Simulation summary

Compound	Symmetry	System	Theory	Remark	Result
cubic TiFeIrAl	#216	point defect V_Ti, growth conditions most conducive to defect formation	r²SCAN with HSE06 band edges	-	formation energy with Fermi level in mid gap 2.83 eV
half-Heusler ZrRhSb	-	point defect N_Sb	HSE06	further charges may be stable	transition level above valence band (0/-1) 0.48 eV; transition level below conduction band (0/-1) 1.06 eV; transition level above valence band (-1/-2) 0.73 eV; transition level below conduction band (-1/-2) 0.81 eV; transition level above valence band (-2/-3) 1.04 eV; transition level below conduction band (-2/-3) 0.50 eV
tetragonal strontium lanthanum gallate (SrLaGaO4)	#107	point defect Ga_La	r²SCAN with HSE06 band edges	-	unpaired electrons (charge +1) 1; unpaired electrons (charge 0) 0.00; unpaired electrons (charge -2) 0.00
orthorhombic strontium thioindate (SrIn2S4)	#70	point defect Ni_In, Wyckoff position 32h (0.09, 0, 0.95), at the chemical potential limit most favourable to the defect	r²SCAN+rVV10 with HSE06 band edges	further charges may be stable	formation energy with Fermi level at valence band top (charge -3) 10.03 eV
tetragonal V3Au2	#139	single manganese impurity atom	r2SCAN	it replaces Au	heat of solution at saturation 0.53 eV; change of volume -1.5 Å³ per solute atom; solute moment 4.1 μB
hexagonal YGa2	#191	(10-10) face, outermost layer half a layer of Y, subsurface Ga	r2SCAN	-	outer atoms move out from slab middle (Y) -0.19 Å
monoclinic Cu2CdSnSeS3	#8	(20-1) face, outermost layer Cu2SeS, subsurface CdSnS2 and, on the other side, outermost layer CdSnS2, subsurface Cu2SeS	r2SCAN	-	mean surface energy 0.51 J/m²; mean tensile surface stress averaged over directions 0.5 N/m
wurtzite ZnO	P63mc	Li on Zn's site next to Sn on Zn's site	r2SCAN	-	lowest energy found relative to the nearest pair (charge +1, 4.56 Å apart) 0.31 eV